Simulation summary

crystal & symmetry & method & result \\
\hline
Rb2TlNpF8 & I-4m2 & r2SCAN+U & electron occupation of the 6d subshell per neptunium atom 1.3; Np 6d-band center vs. VBM (occupied states) -3.91 eV; electron occupation of the 5f subshell per neptunium atom 3.3; Np 5f-band center vs. VBM (occupied states) -1.64 eV; electron occupation of the 2p subshell per fluorine atom 5.5; F 2p-band center vs. VBM (occupied states) -2.68 eV \\
Fe1 Ga2 Hf3 Zr3 & P-62m, #189 & r2SCAN meta-GGA & average QTAIM charge of Hf 0.81 e; average QTAIM charge of Zr 1.03 e; average QTAIM charge of Fe -2.17 e; average QTAIM charge of Ga -1.68 e \\
B2 Nb2 Ru5 Y1 & Cmmm, #65 & r2SCAN meta-GGA & V/N 13.9 Å³ per atom \\
Pt14 Rh1 Sb1 & Cmmm, #65 & r2SCAN meta-GGA & electron occupation of the 4d subshell per rhodium atom 8.3; normalized first moment of the occupied Rh 4d projected density of states about EF -2.31 eV; electron occupation of the 5d subshell per platinum atom 8.9; normalized first moment of the occupied Pt 5d projected density of states about EF -3.37 eV; electron occupation of the 5s subshell per antimony atom 1.6; normalized first moment of the occupied Sb 5s projected density of states about EF -10.56 eV \\
VSe2 (vanadium diselenide) & R-3m, #166 & r2SCAN+rVV10 & magnetic moment per atom 0.36 μB/atom \\
Cl4 H4 Lu1 N1 & C2/c, #15 & HSE06 hybrid DFT & theoretical Eg (direct) 6.30 eV; theoretical band gap in the presence of spin-orbit coupling 6.29 eV \\
Te3 Tl2 Zr1 & P2_1/m, #11 & r2SCAN+rVV10 & average QTAIM charge of Tl 0.47 e; average QTAIM charge of Zr 1.78 e; average QTAIM charge of Te -0.91 e \\
Br6 Pb1 Ti1 Tl1 & P1, #1 & HSE06 hybrid DFT & theoretical energy gap 2.48 eV \\
As6 Ce2 Sr3 Zr1 & C2/m, #12 & r2SCAN+rVV10 & hole eff. mass (b direction) 0.77 m0; hole effective mass along the a axis 0.78 m0; out-of-plane hole effective mass (⊥ ab) 1.3 m0 \\
TlV3S5 & C2/m & HSE06 hybrid DFT & theoretical Eg (direct) 1.11 eV \\
Ge1 Se3 Te2 Y6 & C2/m, #12 & r2SCAN+rVV10 & EFG tensor eigenvalue Vzz for Ge -0.77 ×10²¹ V/m²; asymmetry parameter of the electric field gradient at Ge 0.03; magnitude of e²qQ/h at the Ge site 3.67 MHz; highest ν_NQR(Ge) 0.612 MHz; EFG tensor eigenvalue Vzz for Te 1.95 ×10²¹ V/m²; asymmetry parameter of the electric field gradient at Te 0.11 \\
Au1 B1 Ca1 Pt3 & P6/mmm, #191 & r2SCAN meta-GGA & bare intraband plasma frequency ħω_p 4.65 eV; smallest principal Drude plasma energy ħω_p 3.50 eV; plasmonic FOM (−Re ε/Im ε) at 633 nm 0.26; opaque-surface solar absorptance α_sol 39 %; light transmittance τv of a 10 nm layer 27 %; hyperbolic spectral bandwidth Δ(ħω) 0.00 eV \\
ordered AlTeI0.5Br0.5 & Cm, #8 & r2SCAN+rVV10 & shortest Al–Br bond length 2.27 Å; shortest Al–I bond length 2.49 Å; shortest Al–Te bond length 2.66 Å \\
Ag1 Cu5 Zn2 & Amm2, #38 & r2SCAN meta-GGA & EFG tensor eigenvalue Vzz for Ag -1.75 ×10²¹ V/m²; asymmetry parameter of the electric field gradient at Ag 0.22 \\
Ga1 Pd2 Pt1 & P4/mbm, #127 & r2SCAN meta-GGA & ε2^inter(0.5 eV) 64; ε2^inter(0.75 eV) 40; ε2^inter(1 eV) 37; ε2^inter(1.25 eV) 32; ε2^inter(1.5 eV) 33; ε2^inter(2 eV) 25 \\
Fe9ZnGe2 & I4/mmm & r2SCAN meta-GGA & logarithmic derivative of the magnetic moment with respect to volume 0.75; hydrostatic bulk modulus 155 GPa \\
Ge1 Hf2 Mn3 & R-3m, #166 & r2SCAN meta-GGA & reflectance (λ = 450 nm) 49 %; reflectance (λ = 550 nm) 52 %; reflectance (λ = 633 nm) 56 %; reflectance (λ = 650 nm) 57 % \\
Dy1 Pt1 Si1 & Pnma, #62 & r2SCAN meta-GGA & C_abs/V of a small sphere in water (400–700 nm) 18 μm²/μm³; C_abs/V of a small sphere in water (700–1350 nm) 7.8 μm²/μm³ \\
B2 Co3 Nb1 & P6/mmm, #191 & r2SCAN meta-GGA & rigidity modulus 176 GPa; Young's modulus (Y) 441 GPa; lateral contraction ratio ν 0.25; density ρ 8.30 g/cm³; hydrostatic bulk modulus 292 GPa; AU 0.23 \\
Ge1 In1 Pd2 & P2_1/m, #11 & r2SCAN meta-GGA & formation enthalpy -0.45 eV atom⁻¹ \\
Ce1 K2 Mg1 Te4 & P2/m, #10 & r2SCAN+rVV10 & energy offset between the first and second valence bands 0.04 eV \\
Ga2 Ru3 Ta1 & P4/mmm, #123 & r2SCAN meta-GGA & ρ × λ (worst axis) 16.8 ×10⁻¹⁶ Ω m² \\
Ag1 Co1 Cu2 F8 & P1, #1 & r2SCAN+U+rVV10 & C11 139 GPa; C12 55.7 GPa; C13 56.5 GPa; C22 111 GPa; C23 44.6 GPa; C33 109 GPa \\
C2H3N3O5SZn2 & Pnma & r2SCAN+rVV10 & conduction-band effective mass 4.10 m0 \\